DFT results

At the DFT (PBEsol) level, ZrCu2Cs2Te4 in No. 21 shows a median energy of the optical transitions of 3.679 eV.